## antimony oxybromide (SbOBr) (space group P4/nmm)
vdW-DF-cx results
ΔH$_{f}$: -1.25 eV atom⁻¹

## CoAuSn4 (space group P4/mmm)
LAK results
average volume per atom: 23.5 A^3/atom

## Zr$_{4}$CoPd (space group P4/mmm)
PBEsol results
average volume per atom: 18.5 A^3/atom

## Ag$_{2}$VPO$_{6}$ (space group C2/m), P = 2 GPa
r2SCAN results
lowest zone-center optical phonon frequency (negative if imaginary): 11.14 cm^-1
average high-frequency dielectric constant: 4.694
long-wavelength index of refraction (isotropic average): 2.167

## CsAuCdTe$_{2}$ (space group Cmme)
SevenNet-0 (machine-learned potential) results
ΔH$_{f}$: -0.64 eV atom⁻¹

## barium selenide (BaSe) (space group P6$_{3}$/mmc)
HLE16 results
calculated direct gap E$_{g}$,dir: 3.317 eV
measured: BaSe (NaCl type, Fm-3m): smallest direct gap = 3.66 eV (single crystal, 2 K, direct gap at X point)

## RuCu$_{2}$Ti (space group F$\bar{4}$3m)
PBEsol results
ΔH$_{f}$: -0.09 eV atom⁻¹

## ZnRuGa (space group Pmmm), on the lattice of MgRuGa
SevenNet-l3i5 (machine-learned potential) results
remark: without LO-TO splitting
maximum zone-center phonon frequency (no LO-TO splitting): 268 cm^-1

## In4Sb3Bi (space group P-43m)
MACE-MPA-0 (machine-learned potential) results
remark: without LO-TO splitting
maximum zone-center phonon frequency (no LO-TO splitting): 168 cm^-1

## La$_{2}$InAl (space group P4/mmm)
PET-MAD-S 1.6 (machine-learned potential) results
remark: doubtful: it relaxed to a cell whose proportions differ from the given one's by over 8%; without LO-TO splitting
maximum zone-center phonon frequency (no LO-TO splitting): 181 cm^-1

## AlPSnS (space group P3m1)
RPA@r2SCAN results
ΔH$_{f}$: -0.56 eV atom⁻¹

## CsNaOsO$_{4}$ (space group I$\bar{4}$)
r2SCAN results
lowest zone-center optical phonon frequency (negative if imaginary): 71.12 cm^-1
average high-frequency dielectric constant: 2.451
long-wavelength index of refraction (isotropic average): 1.566